First-principles data

Calculations on La4Mg3Ca3 (space group P2/m) with PET-MAD-S 1.6 (machine-learned potential) (remark: doubtful: the cell and its end members may not have kept one structure) yield an E_mix (ref. Ca3La2 and Mg3La2, both R-3m) of -77.88 meV atom⁻¹.
With hybrid DFT (HSE06), we obtain for La4MgCa5 (space group P2/m) (remark: doubtful: the cell and its end members may not have kept one structure) an E_mix (ref. Ca3La2 and Mg3La2, both R-3m) of 3.837 meV atom⁻¹.